Computed values

r2SCAN + T-matrix and Boltzmann transport run on wurtzite BeO [P63mc], Hf on Be's site, charge +2, no free-carrier scattering, 1e20 defects/cm³ (remark: this method missed its lab check on dopants that give free carriers; the defect's scattering is probably a little low; rough, as an atom is too loosely held to be harmonic) finished: mean phonon-defect scattering rate from the force-constant change alone (3 THz) = 4.5 ns⁻¹, mean phonon-defect scattering rate from the force-constant change alone (4 THz) = 19 ns⁻¹, mean phonon-defect scattering rate from the force-constant change alone (6 THz) = 220 ns⁻¹, mean phonon-defect scattering rate from the force-constant change alone (8 THz) = 220 ns⁻¹, mean phonon-defect scattering rate from the force-constant change alone (12 THz) = 110 ns⁻¹, mean phonon-defect scattering rate from the force-constant change alone (16 THz) = 130 ns⁻¹
PBEsol (partly with r2SCAN force constants) + T-matrix and Boltzmann transport run on β-Ga2O3 [C2/m], P on O's site, threefold (two tetrahedral Ga neighbors) O site, charge +1, P relaxed off the site, no free-carrier scattering, 1e20 defects/cm³ (remark: the same calculation in r2SCAN missed its lab check on dopants that give free carriers; the defect's scattering is probably a little low) finished: mean phonon-defect scattering rate from the force-constant change alone (1.5 THz) = 2.8 ns⁻¹, mean phonon-defect scattering rate from the force-constant change alone (2 THz) = 19 ns⁻¹, mean phonon-defect scattering rate from the force-constant change alone (3 THz) = 110 ns⁻¹, mean phonon-defect scattering rate from the force-constant change alone (4 THz) = 110 ns⁻¹, mean phonon-defect scattering rate from the force-constant change alone (6 THz) = 110 ns⁻¹
r2SCAN + T-matrix and Boltzmann transport run on wurtzite ZnO, Sn_Zn defect, q = +2, defect density 1×10²⁰ cm⁻³, without phonon-carrier scattering (remark: this method missed its lab check on dopants that give free carriers; the defect's scattering is probably a little low; the change in the bonds probably reaches beyond the atoms calculated) finished: mean phonon-defect scattering rate from the force-constant change alone (1.5 THz) = 2.8 ns⁻¹, mean phonon-defect scattering rate from the force-constant change alone (2 THz) = 12 ns⁻¹, mean phonon-defect scattering rate from the force-constant change alone (3 THz) = 41 ns⁻¹, mean phonon-defect scattering rate from the force-constant change alone (4 THz) = 34 ns⁻¹
PBEsol (partly with r2SCAN force constants) + T-matrix and Boltzmann transport run on 3C-SiC [F-43m], Cd on C's site, charge +1, 3 unpaired electrons, no free-carrier scattering, 1e20 defects/cm³ (remark: the same calculation in r2SCAN missed its lab check on dopants that give free carriers; the defect's scattering is probably a little low; leaves out scattering by the defect's spin or reorientation; from a small supercell, whose images affect the defect strongly) finished: mean phonon-defect scattering rate from the force-constant change alone (2 THz) = 0.37 ns⁻¹, mean phonon-defect scattering rate from the force-constant change alone (3 THz) = 4.6 ns⁻¹, mean phonon-defect scattering rate from the force-constant change alone (4 THz) = 210 ns⁻¹, mean phonon-defect scattering rate from the force-constant change alone (6 THz) = 55 ns⁻¹, mean phonon-defect scattering rate from the force-constant change alone (8 THz) = 160 ns⁻¹, mean phonon-defect scattering rate from the force-constant change alone (12 THz) = 140 ns⁻¹
r2SCAN + T-matrix and Boltzmann transport run on C [Fd3̄m], F_C defect, defect charge -1, spin moment 2 μ_B, concentration 1·10²⁰ cm⁻³, neglecting scattering by free electrons and holes (remark: this method missed its lab check on dopants that give free carriers; leaves out scattering by the defect's spin or reorientation) finished: mean phonon-defect scattering rate from the force-constant change alone (4 THz) = 0.60 ns⁻¹, mean phonon-defect scattering rate from the force-constant change alone (6 THz) = 4.8 ns⁻¹, mean phonon-defect scattering rate from the force-constant change alone (8 THz) = 200 ns⁻¹, mean phonon-defect scattering rate from the force-constant change alone (12 THz) = 120 ns⁻¹, mean phonon-defect scattering rate from the force-constant change alone (16 THz) = 140 ns⁻¹, mean phonon-defect scattering rate from the force-constant change alone (24 THz) = 120 ns⁻¹
PBEsol (partly with r2SCAN force constants) + T-matrix and Boltzmann transport run on baddeleyite (ZrO₂), In_Zr defect, q = -1, defect density 1×10²⁰ cm⁻³, without phonon-carrier scattering (remark: the same calculation in r2SCAN missed its lab check on dopants that give free carriers; the defect's scattering is probably a little low; the host's anharmonic force constants fit less well than usual) finished: mean phonon-defect scattering rate from the force-constant change alone (1.5 THz) = 0.81 ns⁻¹, mean phonon-defect scattering rate from the force-constant change alone (2 THz) = 2.6 ns⁻¹, mean phonon-defect scattering rate from the force-constant change alone (3 THz) = 17 ns⁻¹, mean phonon-defect scattering rate from the force-constant change alone (4 THz) = 29 ns⁻¹, mean phonon-defect scattering rate from the force-constant change alone (6 THz) = 30 ns⁻¹, mean phonon-defect scattering rate from the force-constant change alone (8 THz) = 47 ns⁻¹
HSE06 (partly with r2SCAN force constants) + T-matrix and Boltzmann transport run on m-HfO₂, Si_Hf defect, neutral charge state, relaxed off-site Si, defect density 1e20 cm^-3 (remark: the same calculation in r2SCAN missed its lab check; the host's anharmonic force constants fit less well than usual) finished: mean phonon-defect scattering rate from the force-constant change alone (1.5 THz) = 14 ns⁻¹, mean phonon-defect scattering rate from the force-constant change alone (2 THz) = 86 ns⁻¹, mean phonon-defect scattering rate from the force-constant change alone (3 THz) = 95 ns⁻¹, mean phonon-defect scattering rate from the force-constant change alone (4 THz) = 97 ns⁻¹, mean phonon-defect scattering rate from the force-constant change alone (6 THz) = 110 ns⁻¹, mean phonon-defect scattering rate from the force-constant change alone (8 THz) = 150 ns⁻¹
HSE06 (partly with r2SCAN force constants) + T-matrix and Boltzmann transport run on cubic BAs [F4̄3m], In_B defect, defect conc. 1E20/cm³, charge 0 (remark: the same calculation in r2SCAN missed its lab check; from a small supercell, whose images affect the defect strongly) finished: mean phonon-defect scattering rate from the force-constant change alone (1.5 THz) = 0.21 ns⁻¹, mean phonon-defect scattering rate from the force-constant change alone (2 THz) = 0.73 ns⁻¹, mean phonon-defect scattering rate from the force-constant change alone (3 THz) = 6.3 ns⁻¹, mean phonon-defect scattering rate from the force-constant change alone (4 THz) = 110 ns⁻¹, mean phonon-defect scattering rate from the force-constant change alone (6 THz) = 67 ns⁻¹, mean phonon-defect scattering rate from the force-constant change alone (8 THz) = 36 ns⁻¹
r2SCAN + T-matrix and Boltzmann transport run on w-AlN, Oᵢ defect, charge state +1, 1 unpaired electron, free-carrier scattering neglected, defect concentration 1 × 10²⁰ cm⁻³ (remark: this method missed its lab check on dopants that give free carriers; the defect's scattering is probably a little low; leaves out scattering by the defect's spin or reorientation) finished: mean phonon-defect scattering rate from the force-constant change alone (2 THz) = 0.28 ns⁻¹, mean phonon-defect scattering rate from the force-constant change alone (3 THz) = 1.8 ns⁻¹, mean phonon-defect scattering rate from the force-constant change alone (4 THz) = 7.6 ns⁻¹, mean phonon-defect scattering rate from the force-constant change alone (6 THz) = 100 ns⁻¹, mean phonon-defect scattering rate from the force-constant change alone (8 THz) = 100 ns⁻¹, mean phonon-defect scattering rate from the force-constant change alone (12 THz) = 58 ns⁻¹
HSE06 (partly with r2SCAN force constants) + T-matrix and Boltzmann transport run on ZB GaAs, Mgᵢ defect, q = +2, defect density 1×10²⁰ cm⁻³, without phonon-carrier scattering (remark: the same calculation in r2SCAN missed its lab check on dopants that give free carriers; the defect's scattering is probably a little low) finished: mean phonon-defect scattering rate from the force-constant change alone (0.5 THz) = 0.0049 ns⁻¹, mean phonon-defect scattering rate from the force-constant change alone (1 THz) = 0.12 ns⁻¹, mean phonon-defect scattering rate from the force-constant change alone (1.5 THz) = 1.2 ns⁻¹, mean phonon-defect scattering rate from the force-constant change alone (2 THz) = 19 ns⁻¹, mean phonon-defect scattering rate from the force-constant change alone (3 THz) = 61 ns⁻¹, mean phonon-defect scattering rate from the force-constant change alone (4 THz) = 46 ns⁻¹
HSE06 (partly with r2SCAN force constants) + T-matrix and Boltzmann transport run on zinc-blende InP [F-43m], interstitial Al, charge +3, no free-carrier scattering, 1e20 defects/cm³ (remark: the same calculation in r2SCAN missed its lab check on dopants that give free carriers; the defect's scattering is probably a little low) finished: mean phonon-defect scattering rate from the force-constant change alone (0.5 THz) = 0.011 ns⁻¹, mean phonon-defect scattering rate from the force-constant change alone (1 THz) = 0.65 ns⁻¹, mean phonon-defect scattering rate from the force-constant change alone (1.5 THz) = 22 ns⁻¹, mean phonon-defect scattering rate from the force-constant change alone (2 THz) = 90 ns⁻¹, mean phonon-defect scattering rate from the force-constant change alone (3 THz) = 64 ns⁻¹
PBEsol (partly with r2SCAN force constants) + T-matrix and Boltzmann transport run on AlSb [F4̄3m], O_Sb defect, charge state -1, off-center O, free-carrier scattering neglected, defect concentration 1×10²⁰ cm⁻³ (remark: the same calculation in r2SCAN missed its lab check on dopants that give free carriers; the defect's scattering is probably a little low) finished: mean phonon-defect scattering rate from the force-constant change alone (0.5 THz) = 0.74 ns⁻¹, mean phonon-defect scattering rate from the force-constant change alone (1 THz) = 30 ns⁻¹, mean phonon-defect scattering rate from the force-constant change alone (1.5 THz) = 74 ns⁻¹, mean phonon-defect scattering rate from the force-constant change alone (2 THz) = 110 ns⁻¹, mean phonon-defect scattering rate from the force-constant change alone (3 THz) = 140 ns⁻¹
HSE06 (partly with r2SCAN force constants) + T-matrix and Boltzmann transport run on ZnInGaO₄ [R3m], Y_In defect, modeled as ordered, uncharged defects at 1E20/cm³ (remark: the same calculation in r2SCAN missed its lab check; the real, disordered material conducts heat much less well) finished: mean phonon-defect scattering rate from the force-constant change alone (0.5 THz) = 0.0015 ns⁻¹, mean phonon-defect scattering rate from the force-constant change alone (1 THz) = 0.023 ns⁻¹, mean phonon-defect scattering rate from the force-constant change alone (1.5 THz) = 0.11 ns⁻¹, mean phonon-defect scattering rate from the force-constant change alone (2 THz) = 4.2 ns⁻¹, mean phonon-defect scattering rate from the force-constant change alone (3 THz) = 15 ns⁻¹, mean phonon-defect scattering rate from the force-constant change alone (4 THz) = 12 ns⁻¹
r2SCAN + T-matrix and Boltzmann transport run on zinc blende InAs, Si_In defect, q = +1, defect density 1×10²⁰ cm⁻³, without phonon-carrier scattering (remark: this method missed its lab check on dopants that give free carriers; the defect's scattering is probably a little low; the host's gap nearly or wholly closes in this functional) finished: mean phonon-defect scattering rate from the force-constant change alone (0.5 THz) = 0.028 ns⁻¹, mean phonon-defect scattering rate from the force-constant change alone (1 THz) = 1.0 ns⁻¹, mean phonon-defect scattering rate from the force-constant change alone (1.5 THz) = 18 ns⁻¹, mean phonon-defect scattering rate from the force-constant change alone (2 THz) = 53 ns⁻¹
PBEsol (partly with r2SCAN force constants) + T-matrix and Boltzmann transport run on alpha-GaN, Ca_Ga defect, q = -1, defect density 1×10²⁰ cm⁻³, without phonon-carrier scattering (remark: the same calculation in r2SCAN missed its lab check on dopants that give free carriers; the defect's scattering is probably a little low) finished: mean phonon-defect scattering rate from the force-constant change alone (1 THz) = 0.17 ns⁻¹, mean phonon-defect scattering rate from the force-constant change alone (1.5 THz) = 0.98 ns⁻¹, mean phonon-defect scattering rate from the force-constant change alone (2 THz) = 4.0 ns⁻¹, mean phonon-defect scattering rate from the force-constant change alone (3 THz) = 80 ns⁻¹, mean phonon-defect scattering rate from the force-constant change alone (4 THz) = 72 ns⁻¹, mean phonon-defect scattering rate from the force-constant change alone (6 THz) = 27 ns⁻¹
HSE06 (partly with r2SCAN force constants) + T-matrix and Boltzmann transport run on zinc-blende GeSi [F-43m], Bi on Si's site, ordered model, charge +1, no free-carrier scattering, 1e20 defects/cm³ (remark: the same calculation in r2SCAN missed its lab check on dopants that give free carriers; from a small supercell, whose images affect the defect strongly; the real, disordered material conducts heat much less well) finished: mean phonon-defect scattering rate from the force-constant change alone (0.5 THz) = 0.0021 ns⁻¹, mean phonon-defect scattering rate from the force-constant change alone (1 THz) = 0.039 ns⁻¹, mean phonon-defect scattering rate from the force-constant change alone (1.5 THz) = 0.29 ns⁻¹, mean phonon-defect scattering rate from the force-constant change alone (2 THz) = 2.1 ns⁻¹, mean phonon-defect scattering rate from the force-constant change alone (3 THz) = 55 ns⁻¹, mean phonon-defect scattering rate from the force-constant change alone (4 THz) = 25 ns⁻¹
PBEsol (partly with r2SCAN force constants) + T-matrix and Boltzmann transport run on zinc-blende BP [F-43m], C on B's site, charge +1, no free-carrier scattering, 1e20 defects/cm³ (remark: the same calculation in r2SCAN missed its lab check on dopants that give free carriers) finished: mean phonon-defect scattering rate from the force-constant change alone (1.5 THz) = 0.0012 ns⁻¹, mean phonon-defect scattering rate from the force-constant change alone (2 THz) = 0.0041 ns⁻¹, mean phonon-defect scattering rate from the force-constant change alone (3 THz) = 0.024 ns⁻¹, mean phonon-defect scattering rate from the force-constant change alone (4 THz) = 0.094 ns⁻¹, mean phonon-defect scattering rate from the force-constant change alone (6 THz) = 1.0 ns⁻¹, mean phonon-defect scattering rate from the force-constant change alone (8 THz) = 5.2 ns⁻¹
PBEsol (partly with r2SCAN force constants) + T-matrix and Boltzmann transport run on BN [F-43m], interstitial Fe, charge +2, no free-carrier scattering, 1e20 defects/cm³ (remark: the same calculation in r2SCAN missed its lab check on dopants that give free carriers; the defect's scattering is probably a little low; from a small supercell, whose images affect the defect strongly; rough, as an atom is too loosely held to be harmonic) finished: mean phonon-defect scattering rate from the force-constant change alone (3 THz) = 82 ns⁻¹, mean phonon-defect scattering rate from the force-constant change alone (4 THz) = 51 ns⁻¹, mean phonon-defect scattering rate from the force-constant change alone (6 THz) = 370 ns⁻¹, mean phonon-defect scattering rate from the force-constant change alone (8 THz) = 100 ns⁻¹, mean phonon-defect scattering rate from the force-constant change alone (12 THz) = 160 ns⁻¹, mean phonon-defect scattering rate from the force-constant change alone (16 THz) = 160 ns⁻¹
HSE06 (partly with r2SCAN force constants) + T-matrix and Boltzmann transport run on alpha-Al₂O₃, Sn_Al defect, q = -1, defect density 1×10²⁰ cm⁻³, without phonon-carrier scattering (remark: the same calculation in r2SCAN missed its lab check on dopants that give free carriers; the defect's scattering is probably a little low) finished: mean phonon-defect scattering rate from the force-constant change alone (2 THz) = 0.87 ns⁻¹, mean phonon-defect scattering rate from the force-constant change alone (3 THz) = 4.2 ns⁻¹, mean phonon-defect scattering rate from the force-constant change alone (4 THz) = 14 ns⁻¹, mean phonon-defect scattering rate from the force-constant change alone (6 THz) = 150 ns⁻¹, mean phonon-defect scattering rate from the force-constant change alone (8 THz) = 170 ns⁻¹, mean phonon-defect scattering rate from the force-constant change alone (12 THz) = 230 ns⁻¹
HSE06 (partly with r2SCAN force constants) + T-matrix and Boltzmann transport run on periclase (MgO), N_O defect, defect charge +1, spin moment 2 μ_B, concentration 1·10²⁰ cm⁻³, neglecting scattering by free electrons and holes (remark: the same calculation in r2SCAN missed its lab check on dopants that give free carriers; the defect's scattering is probably a little low; leaves out scattering by the defect's spin or reorientation) finished: mean phonon-defect scattering rate from the force-constant change alone (2 THz) = 3.0 ns⁻¹, mean phonon-defect scattering rate from the force-constant change alone (3 THz) = 16 ns⁻¹, mean phonon-defect scattering rate from the force-constant change alone (4 THz) = 48 ns⁻¹, mean phonon-defect scattering rate from the force-constant change alone (6 THz) = 110 ns⁻¹, mean phonon-defect scattering rate from the force-constant change alone (8 THz) = 140 ns⁻¹, mean phonon-defect scattering rate from the force-constant change alone (12 THz) = 130 ns⁻¹
HSE06 (partly with r2SCAN force constants) + T-matrix and Boltzmann transport run on diamond cubic Si [Fd-3m], Bi on Si's site, charge +1, no free-carrier scattering, 1e20 defects/cm³ (remark: the same calculation in r2SCAN missed its lab check on dopants that give free carriers; from a small supercell, whose images affect the defect strongly) finished: mean phonon-defect scattering rate from the force-constant change alone (1 THz) = 0.0089 ns⁻¹, mean phonon-defect scattering rate from the force-constant change alone (1.5 THz) = 0.052 ns⁻¹, mean phonon-defect scattering rate from the force-constant change alone (2 THz) = 0.21 ns⁻¹, mean phonon-defect scattering rate from the force-constant change alone (3 THz) = 3.2 ns⁻¹, mean phonon-defect scattering rate from the force-constant change alone (4 THz) = 45 ns⁻¹, mean phonon-defect scattering rate from the force-constant change alone (6 THz) = 27 ns⁻¹
HSE06 (partly with r2SCAN force constants) + T-matrix and Boltzmann transport run on diamond-cubic Ge [Fd3̄m], P_Ge defect, q = +1, defect density 1×10²⁰ cm⁻³, without phonon-carrier scattering (remark: the same calculation in r2SCAN missed its lab check on dopants that give free carriers) finished: mean phonon-defect scattering rate from the force-constant change alone (0.5 THz) = 0.00074 ns⁻¹, mean phonon-defect scattering rate from the force-constant change alone (1 THz) = 0.015 ns⁻¹, mean phonon-defect scattering rate from the force-constant change alone (1.5 THz) = 0.12 ns⁻¹, mean phonon-defect scattering rate from the force-constant change alone (2 THz) = 2.3 ns⁻¹, mean phonon-defect scattering rate from the force-constant change alone (3 THz) = 10 ns⁻¹, mean phonon-defect scattering rate from the force-constant change alone (4 THz) = 7.1 ns⁻¹
PBEsol (partly with r2SCAN force constants) + T-matrix and Boltzmann transport run on β-Si3N4 [P63/m], Er on Si's site, charge -1, no free-carrier scattering, 1e20 defects/cm³ (remark: the same calculation in r2SCAN missed its lab check on dopants that give free carriers; the defect's scattering is probably a little low; this method makes the pure crystal's conductivity far too high) finished: mean phonon-defect scattering rate from the force-constant change alone (2 THz) = 4.8 ns⁻¹, mean phonon-defect scattering rate from the force-constant change alone (3 THz) = 54 ns⁻¹, mean phonon-defect scattering rate from the force-constant change alone (4 THz) = 210 ns⁻¹, mean phonon-defect scattering rate from the force-constant change alone (6 THz) = 230 ns⁻¹, mean phonon-defect scattering rate from the force-constant change alone (8 THz) = 190 ns⁻¹, mean phonon-defect scattering rate from the force-constant change alone (12 THz) = 120 ns⁻¹
r2SCAN + T-matrix and Boltzmann transport run on zinc blende AlAs, C_Al defect, q = +1, defect density 1×10²⁰ cm⁻³, without phonon-carrier scattering (remark: this method missed its lab check on dopants that give free carriers; the defect's scattering is probably a little low) finished: mean phonon-defect scattering rate from the force-constant change alone (0.5 THz) = 0.0043 ns⁻¹, mean phonon-defect scattering rate from the force-constant change alone (1 THz) = 0.10 ns⁻¹, mean phonon-defect scattering rate from the force-constant change alone (1.5 THz) = 0.94 ns⁻¹, mean phonon-defect scattering rate from the force-constant change alone (2 THz) = 6.5 ns⁻¹, mean phonon-defect scattering rate from the force-constant change alone (3 THz) = 62 ns⁻¹, mean phonon-defect scattering rate from the force-constant change alone (4 THz) = 83 ns⁻¹